Calculated properties

the orthorhombic BeGaAlO$_4$(100) surface (space group Pnma) was studied in r²SCAN, where its ionization energy equals 6.24 eV. Within r2SCAN+U, the tetragonal TlCuO(110) surface (space group I$\bar{4}$m2) is found to have an ionization energy of 4.41 eV. the orthorhombic RbPrCdS$_3$(010) surface (space group Cmcm) was studied in r2SCAN+rVV10 (remark: 4f levels left out), where its ionization energy equals 3.79 eV. Within r2SCAN+U, the triclinic Ag$_3$Cu$_8$AuO$_6$(113) surface (space group P$\bar{1}$) is found to have an ionization energy of 5.54 eV.